Simulation summary

- the aqueous equilibrium [HfF2(OH)2(H2O)2] ⇌ [HfF2(OH)3(H2O)]⁻ + H⁺: r2SCAN-D4/SMD//B3LYP-D4 with 12 explicit outer waters (remark: the same calculation in ωB97M-V/SMD missed its lab check; the method's mean absolute error on like measurements is 2.6 log units) pKa (25 °C) 2.3
- bare TiC(100) surface versus an amorphous SiO$_{2}$ surface with 4.1 OH per nm², initial uptake of HfCl4 after the inhibitor butanethiol (100 Pa; a layer with a one-molecule gap in each cell wherever it stays), partial pressure of the precursor: 10 Pa: transition-state theory on r2SCAN+rVV10 (no better than guessing on published processes) (remark: this method missed its lab check on sticking probabilities; first steps on ideal surfaces, not a film's selectivity; one patch of a glass that a learned potential made; the slab has a lower form; this approach missed its lab check on selectivity) log₁₀ of the uptake selectivity ratio, TiC(100) over SiO$_{2}$, at 150 °C 0.0, log₁₀ of the uptake selectivity ratio, TiC(100) over SiO$_{2}$, at 250 °C 0.0, log₁₀ of the uptake selectivity ratio, TiC(100) over SiO$_{2}$, at 350 °C 0.0
- interstitial H at the coincidence interface of tetragonal MoSi2(110) with Ta-terminated WC-type TaN(0001), one solute atom per 0.71 nm², matched at 4:9 surface cells, rotated by 0.1°, TaN strained by 2.8% and 2.5%: DFT-PBEsol (remark: the same calculation in r2SCAN missed its lab check; an idealized interface, with no sites tried inside the TaN; the conductor would break within itself first) solute-induced change in the work of separation per solute atom in the Rice-Wang model, solute on the TaN side after fracture (negative = embrittling) -1.54 eV
- Ru atom added to borophosphosilicate glass (3 B : 2 P : 14 Si), for q = +1, averaged over cells with only the lowest-energy site of each counted: DFT-r2SCAN (remark: the glass is a bond-switching model) Ru Bader charge 0.81 e, spin moment of the whole cell (N↑ − N↓) 3 μ_B